Calculated properties

Compound	Case	Method	Remark	Result
decomposition of adsorbed Al(N(CH3)2)3Cl to adsorbed Al(N(CH3)2)3 and adsorbed Cl on NiAl(110) terminated by both Al and Ni	-	rev-vdW-DF2	this method missed its lab check	forward barrier Ea,fwd, referenced to the adsorbed reactant 0.65 eV
the reaction CHCHC* → CHC* + CH* on Rh(111) precovered with 4.0 N per nm²	1.01 nm² cell	r2SCAN+rVV10//rev-vdW-DF2	the same calculation in rev-vdW-DF2 missed its lab check on clean surfaces' barriers; the slab's lower magnetic state isn't used	forward barrier Ea,fwd, referenced to the adsorbed reactant 1.28 eV; reverse activation barrier from the separately adsorbed products 1.07 eV; change in transition-state energy from the clean surface, with both energies relative to the gas 0.52 eV
Mo(C6H6)(CO)* → Mo(C6H6)* + CO* on Mo(110) precovered with 8.0 O atoms/nm²	cell cross-section 1.12 nm^2	r2SCAN+rVV10//rev-vdW-DF2	the same calculation in rev-vdW-DF2 missed its lab check on clean surfaces' barriers; the layer rearranges into a higher form than its reference, and a lower one may exist; the barrier may be too high, as the path starts above the reactants' lowest state	forward barrier Ea,fwd, referenced to the adsorbed reactant 1.17 eV
decomposition of surface-bound CH3NCCH2 to surface-bound CH3NCCH and hydrogen adatom on Ru(10-11)	-	rev-vdW-DF2	this method missed its lab check	forward barrier Ea,fwd, referenced to the adsorbed reactant 0.45 eV; energy of the activated complex relative to the reactant in the gas phase -3.07 eV
decomposition of adsorbed Al(N(CH3)2)2F to adsorbed Al(N(CH3)2)2 and adsorbed F on CoAl(110) terminated by both Al and Co	-	optB88-vdW//rev-vdW-DF2	the same calculation in rev-vdW-DF2 missed its lab check	forward barrier Ea,fwd, referenced to the adsorbed reactant 1.02 eV; energy of the activated complex relative to the reactant in the gas phase -1.69 eV
elementary step SiH2F* → SiH2* + F* on the Si-terminated (011) surface of PtSi (axes b < a < c)	-	r2SCAN+rVV10//rev-vdW-DF2	the same calculation in rev-vdW-DF2 missed its lab check	forward barrier Ea,fwd, referenced to the adsorbed reactant 0.63 eV
reaction TiCpCl3* → Ti(cyclo[CCHCHCHCH])Cl3* + H* on Al-terminated Al3Ti(110)	-	rev-vdW-DF2	this method missed its lab check	forward barrier Ea,fwd, referenced to the adsorbed reactant 1.00 eV; energy of the activated complex relative to the reactant in the gas phase 0.08 eV
SiI3OC(CH3)(CHC(CH3)(O))_ads → acac_ads + SiI3_ads on IrSi(011) (Si termination, b < a < c)	acac: acetylacetonate	RPBE//rev-vdW-DF2	a lower, chelated state may have been missed; only an estimate, as no saddle converged; further bonds break past the saddle	forward barrier Ea,fwd, referenced to the adsorbed reactant 0.98 eV
elementary step CHCHCHC(C)C* → CHCHCH* + CCC* on NiSi(111) with mixed Ni/Si termination	-	RPBE//rev-vdW-DF2	-	forward barrier Ea,fwd, referenced to the adsorbed reactant 0.91 eV
the reaction SiH2I* → SiHI* + H* on Si-terminated NiSi2(111)	-	RPBE//rev-vdW-DF2	-	forward barrier Ea,fwd, referenced to the adsorbed reactant 0.72 eV
the reaction WO2F2* → WOF2* + O* on Si-terminated tetragonal WSi2(112)	-	RPBE//rev-vdW-DF2	-	forward barrier Ea,fwd, referenced to the adsorbed reactant 1.38 eV; energy of the activated complex relative to the reactant in the gas phase -0.42 eV
decomposition of adsorbed Mo(NH2)Br3 to adsorbed MoBr3 and NH2 over the Mo/N-terminated (001) surface of β-Mo2N	-	optB88-vdW//rev-vdW-DF2	the same calculation in rev-vdW-DF2 missed its lab check; a reactant or product has no intact minimum; further bonds break past the saddle	forward barrier Ea,fwd, referenced to the adsorbed reactant 0.99 eV
reaction Hf(N(CH3)2)2N* → Hf(N(CH3)2)2* + N* on Hf/N-terminated HfN(100)	-	rev-vdW-DF2	this method missed its lab check; the program warned about an electronic state	forward barrier Ea,fwd, referenced to the adsorbed reactant 3.13 eV
reaction Al(N(CH3)2)2(acac)* → Al(N(CH3)2)2* + acac* on Al-terminated θ-CuAl2(001)	acac: acetylacetonate	r2SCAN+rVV10//rev-vdW-DF2	the same calculation in rev-vdW-DF2 missed its lab check; the surface itself rearranges; DFT didn't follow the whole path	forward barrier Ea,fwd, referenced to the adsorbed reactant 1.33 eV; energy of the activated complex relative to the reactant in the gas phase -1.69 eV
OH* → H* + O* dissociation on Si-terminated RhSi(011) (MnP type, axes b < a < c)	-	r2SCAN+rVV10//rev-vdW-DF2	the same calculation in rev-vdW-DF2 missed its lab check	forward barrier Ea,fwd, referenced to the adsorbed reactant 1.66 eV
decomposition of adsorbed HCN to adsorbed CH and adsorbed N on silicon-terminated HfSi(210) (indexed with b < c < a)	-	rev-vdW-DF2	this method missed its lab check	forward barrier Ea,fwd, referenced to the adsorbed reactant 0.77 eV; energy of the activated complex relative to the reactant in the gas phase -1.01 eV